DFT results

With HSE, we obtain for O vacancy with 2 added H atoms near the amorphous Al2O3/amorphous InGaZnO4 interface (a-InGaZnO4 side of interface 2, d = 1.6 Å) (remark: one site in one model; one charge is only metastable; the glass itself may hold the carrier; the passivant doesn't stay bonded at the defect; this method missed its lab check) a transition level above valence band of amorphous InGaZnO4 (+2/0) of 3.33 eV.
With harmonic transition-state theory on RPBE//rev-vdW-DF2, we obtain for the reaction CH2N* → HCN* + H* on Mo(321) a log10 of the forward rate constant in s⁻¹ (200 °C) of 7.2, a log10 of the forward rate constant in s⁻¹ (300 °C) of 8.3, a log10 of the forward rate constant in s⁻¹ (400 °C) of 9.1 and a log10 of the backward rate constant in s⁻¹ (300 °C, per site at unit coverages) of 2.4.
With RPA@PBEsol//r²SCAN+rVV10, we obtain for adsorption structure of MoO2Cl2 on bare, non-hydroxylated m-ZrO2(-111) (intact molecule, surface coverage 0.75 nm^-2) (remark: not checked against measurements; at best metastable, as a reacted form is lower in r2SCAN+rVV10) an adsorption energy (negative if bound) of -2.73 eV.
Calculations on the (0001) 1SSF(3,1) in SiC (carborundum) [#186] (n-type 4H, Zhdanov symbol counted toward the Si-face, n = 10×10²⁰ cm⁻³ free carriers) with r²SCAN yield an expansion normal to the fault of -0.004 Å.
Calculations on the Ge–vacancy complex (Ge_Ga–V_Ga) in GaN (gallium mononitride) (charge 0, spin 1, about C1 symmetry, nucleus: Ge with 4 N at 1.79 to 1.91 Å, part of the defect, 5.12 Å from the atom with the most spin) with PBEsol on HSE06 geometries (remark: the isotropic part lacks core polarization) yield an isotropic ⁷³Ge hyperfine coupling a of 0.13 MHz and an axial ⁷³Ge hyperfine coupling b (A∥ = a + 2b) of -0.02 MHz.
With PBE0-D3(BJ), we obtain for the gas-phase reaction WCl4(NMe2)2 → WCl4(NMe2) + NMe2 (remark: not checked against measurements) a bond dissociation enthalpy at 298 K of 192.3 kJ/mol and a reaction entropy at 298 K and 1 bar of 201 J/(mol K).
With HSE06 on r²SCAN geometries, we obtain for a Ga atom (neighbours O at 1.81, 1.88 and 1.88 Å; H at 1.56 Å; nearest metal Zn at 2.71 Å; 1.56 Å from the defect) at interstitial H (charge -1; as H on metal; nearest metals Ga at 1.6 Å, Zn at 1.9 Å, Zn at 2.3 Å, In at 3.0 Å and Zn at 3.2 Å) in In-Ga-Zn oxide (amorphous, 1:1:2 metal atomic ratio) (remark: such values missed their lab check; a learned potential made the glass; usually not the lowest form at this charge; includes a lasting rearrangement of the glass) a quadrupole coupling C_Q of ⁷¹Ga of -17.9 MHz and a field-gradient asymmetry η of 0.72.
With HSE06 (relaxed in HSE06), we obtain for the F-for-O substitution in amorphous In-Zn oxide with 1 In to every 2 Zn (O site, host d(O–Zn) = 1.92, 1.99, 2.08 Å and d(O–In) = 2.10 Å, EF = E_CBM, μ = ½E(F2) and ½E(O2)) (remark: a learned potential made the glass; not checked against measurements; one site in one model) a formation energy (charge -1) of 0.89 eV.
With GGA-PBEsol, we obtain for an Os vacancy in OsSi (osmium monosilicide) [#221] (remark: the same calculation in r2SCAN missed its lab check on diffusion in compounds) a migration barrier of 4.58 eV and an activation energy of diffusion, formation plus migration (stoichiometric crystal at 300 °C) of 5.77 eV.
With PBEsol on r²SCAN+rVV10 geometries, we obtain for a free-standing (101)-oriented anatase TiO2 film (I41/amd, 6 cation layers thick) (bare 2×1 slab) (remark: not checked against measurements; these methods wrongly put other TiO2 phases below rutile) an energy relative to the bulk rutile (P42/mnm) phase of 57.0 meV per cation and an energy of the crystal that it was cut from relative to the bulk rutile (P42/mnm) phase of -63.4 meV per cation.
Calculations on trichloro(propyl)silane adsorbed on a-HfO2 (6.7 OH/nm²) (supercell area of 1.19 nm²) with r²SCAN+rVV10 (remark: includes a rearrangement of the surface; one patch of a glass that a learned potential made) yield a shortest distance from the molecule's Si to the surface's O of 1.72 Å, a shortest distance from the molecule's Cl to the surface's Hf of 2.85 Å, a shortest distance from the molecule's Cl to the surface's H of 2.13 Å, an elongation of the molecule's most stretched Si-Cl bond on adsorption of 14 % and a net Bader charge of the adsorbed molecule of 0.05 e.
Calculations on (Be, Zr)-codoped w-AlN with Be on 12.5% and Zr on 12.5% of cation sites (zero pressure, one Al36Be6Zr6N48 SQS, single-domain state) with r²SCAN+rVV10 (remark: linear only in small strains; functionals disagree widely) yield a clamped-ion piezoelectric constant e33 of -0.48 C/m² and an internal-strain part of the piezoelectric constant e33 of 1.25 C/m².
With r²SCAN+rVV10//rev-vdW-DF2, we obtain for the reaction Mo(CO)6* → Mo(CO)5* + CO* on Si-terminated tetragonal MoSi2(112) precovered with 2.4 Cl per nm² (A = 1.65 nm²) (remark: the same calculation in rev-vdW-DF2 missed its lab check on clean surfaces' barriers) an activation barrier from the adsorbed reactant of 0.58 eV, a reverse activation barrier from the separately adsorbed products of 1.36 eV and an energy of the transition state relative to the gas-phase reactant of -0.02 eV.
With PBE0-D3(BJ), we obtain for the gas-phase reaction SnMe3Cl → SnMe2Cl + Me a Sn-C distance to the leaving ligand in the reactant of 2.135 Å, a total Wiberg-Mayer bond order to the leaving ligand of 0.87, a relaxed force constant of the bond that breaks of 219 N/m, a Bader charge on the leaving ligand in the reactant of -0.35 e and an electronic dissociation energy to unrelaxed fragments of 327 kJ/mol.
With transition-state theory on rev-vdW-DF2//r²SCAN+rVV10, we obtain for the reaction GeCl2(g) + H* → GeHCl2* (insertion in a surface bond) at a surface Ge atom on H-covered Ge(110) (surface supercell of 1.36 nm²) (remark: not checked against measurements) a log10 of the rate of crossing the barrier in s⁻¹ (from the gas at 1 Torr, per free site, 300 °C) of -4.9, a log10 of the rate of crossing the barrier in s⁻¹ (from the gas at 1 Torr, per free site, 400 °C) of -4.0, a log10 of the rate of crossing the barrier in s⁻¹ (from the gas at 1 Torr, per free site, 500 °C) of -3.2, a log10 of the rate constant of crossing the barrier in s⁻¹ (from the adsorbed state, 300 °C) of 1.9, a log10 of the rate constant of crossing the barrier in s⁻¹ (from the adsorbed state, 400 °C) of 3.5 and a log10 of the rate constant of crossing the barrier in s⁻¹ (from the adsorbed state, 500 °C) of 4.6.
Calculations on a C atom (bonded to 3 H and C; one of 2 alike) of gaseous diethyl sulfide (Et2S) (isolated molecule) with HSE06 ΔSCF on r²SCAN+rVV10 geometries yield a core-level C 1s binding energy (from the vacuum level, calibrated to one measured line) of 290.69 eV and a core-level C 1s binding-energy shift (relative to C bonded to 4 H in gaseous CH4) of -0.15 eV.
With r²SCAN-D4//ωB97X-D3(BJ), we obtain for the gas-phase DEA channel Mo(PF3) + e⁻ → Mo⁻ + PF3 (remark: not checked against measurements; a ground state's spin is unsure) a thermochemical threshold energy at 0 K of -0.14 eV.
With r²SCAN+rVV10//rev-vdW-DF2, we obtain for an adlayer of SiF on the Si termination of C54-structured TiSi2(111) (A = 1.36 nm²) (remark: not checked against measurements; the surface itself rearranges; lies above a mixture of thinner and denser layers in rev-vdW-DF2) a mean formation energy per adsorbate (2.9 per nm², against HF(g), SiH4(g) and H2(g)) of -1.40 eV and a mean formation energy per adsorbate (10.3 per nm², against HF(g), SiH4(g) and H2(g)) of -1.37 eV.
With harmonic transition-state theory on RPBE//rev-vdW-DF2, we obtain for the reaction CO2* → CO* + O* on Pt(111) a log10 of the backward rate constant in s⁻¹ (300 °C, per site at unit coverages) of 4.7 and a log10 of the reaction probability per collision from the gas (300 °C) of -18.5.
Calculations on the C–vacancy complex (C_Si–V_Si) in zinc-blende SiGe [#216] (an ordered alloy, charge +1, spin 1/2, about Cs symmetry, nucleus: Ge with 3 Si at 2.40 to 2.43 Å, 4.16 Å from the atom with the most spin) with HSE (remark: sensitive to the k-mesh) yield a net spin on the atom (in its Voronoi cell) of 0.197 electrons, a net s spin on the atom (in its PAW sphere) of 0.022 electrons and a net p spin on the atom (in its PAW sphere) of 0.090 electrons.
Calculations on the B–O complex (B_Si–O_N) in beta-trisilicon tetranitride (charge 0, Cs symmetry, local vibrational mode: the only one, mainly a stretch of N-B) with r²SCAN (remark: may lie within the host's longitudinal optical band) yield an isotope shift of the harmonic wavenumber (¹⁰B in place of ¹¹B at the defect's B) of 27.8 cm-1 and an isotope shift of the harmonic wavenumber (¹⁵N in place of ¹⁴N at an N 1.47 Å from the defect's B) of -8.6 cm-1.
With LAK on r²SCAN geometries, we obtain for a Ga atom (bonded to 6 O at 1.91 to 2.10 Å) in In-Ga-Zn oxide (amorphous, 1:3:6 metal atomic ratio) (no defects, quench #3) (remark: such values missed their lab check; a learned potential made the glass) a quadrupole coupling C_Q of ⁷¹Ga of 6.9 MHz.
Calculations on H_i defect in amorphous In-Ga-Zn oxide, cation ratio In:Ga:Zn = 3:1:1 (charge -1, hydroxyl configuration, O coordinated to Ga at 1.90 Å and In at 2.25 Å, second-nearest O to H at 2.14 Å) with r²SCAN (remark: a learned potential made the glass; this method's wavenumbers just missed their lab check) yield a harmonic O-H stretch wavenumber of 3475 cm-1, a O-H bond length of 0.979 Å and a Bader charge of H of 0.60 e.
Calculations on InSb [F-43m] (in tension along [110], other stresses relaxed) with r²SCAN (remark: not checked against measurements) yield an engineering tensile strain at the peak stress of 22.5 %.